Calculated properties

compound & symmetry & functional & result \\
\hline
Zr$_{2}$RhAl & #38 & r2SCAN & interband ε2 (3 eV) 15; interband ε2 (5 eV) 8.0 \\
Hf$_{2}$TiFe$_{3}$ & #123 & r2SCAN & interband ε2 (3 eV) 25; interband ε2 (5 eV) 12 \\
Ti$_{2}$Co$_{3}$Ge & #194 & r2SCAN & interband ε2 (0.5 eV) 80; interband ε2 (0.75 eV) 61; interband ε2 (1 eV) 53; interband ε2 (1.25 eV) 41; interband ε2 (1.5 eV) 31; interband ε2 (2 eV) 26 \\
ScAgZnIn & #216 & r2SCAN & interband ε2 (0.5 eV) 6.8; interband ε2 (0.75 eV) 8.3; interband ε2 (1 eV) 11; interband ε2 (1.25 eV) 13; interband ε2 (1.5 eV) 27; interband ε2 (2 eV) 22 \\
TbAgAs$_{2}$ & #62 & r2SCAN & interband ε2 (0.5 eV) 14; interband ε2 (0.75 eV) 12; interband ε2 (1 eV) 14; interband ε2 (1.25 eV) 19; interband ε2 (1.5 eV) 20; interband ε2 (2 eV) 20 \\
Yb2Au & Pnma & r2SCAN & interband ε2 (0.5 eV) 78; interband ε2 (0.75 eV) 50; interband ε2 (1 eV) 33; interband ε2 (1.25 eV) 24; interband ε2 (1.5 eV) 19; interband ε2 (2 eV) 18 \\
SrAu$_{2}$In$_{5}$ & #71 & r2SCAN & interband ε2 (0.5 eV) 55; interband ε2 (0.75 eV) 61; interband ε2 (1 eV) 52; interband ε2 (1.25 eV) 44; interband ε2 (1.5 eV) 44; interband ε2 (2 eV) 27 \\
Sr2Pt4Al3Sn & P-4m2 & r2SCAN & interband ε2 (3 eV) 5.2; interband ε2 (5 eV) 5.1 \\
DyPo & #225 & r2SCAN+rVV10 & interband ε2 (3 eV) 5.0; interband ε2 (5 eV) 12 \\
Ti$_{8}$CN$_{4}$ & #166 & r2SCAN & interband ε2 (3 eV) 12; interband ε2 (5 eV) 7.8 \\
Sc$_{4}$ZnGeC$_{2}$ & #187 & r2SCAN & interband ε2 (3 eV) 8.0; interband ε2 (5 eV) 5.7 \\
LaPd2Ag & R-3m & r2SCAN & interband ε2 (3 eV) 11; interband ε2 (5 eV) 6.0 \\